Calculated properties

strontium metasilicate (P1̄), nitrogen on the oxygen site / the study of a defect (r²SCAN, against HSE06's band edges) / defect formation energy at mid-gap under the most favorable growth conditions: 1.79 eV
Nd2Be2O5 (C2/c), interstitial H / the study of a defect (r²SCAN, against HSE06's band edges) / defect formation energy at mid-gap under the most favorable growth conditions: 0.68 eV
N₂O₃Ti₃ (Cmcm), aluminum on the titanium site / the study of a defect (r²SCAN, against HSE06's band edges) / defect formation energy at mid-gap under the most favorable growth conditions: 1.46 eV
CdCs₂Te₂ (Ibam), lithium on the cadmium site / the study of a defect (r²SCAN+rVV10, against HSE06's band edges, with one trapped carrier's self-interaction removed) / defect formation energy at mid-gap under the most favorable growth conditions: -0.05 eV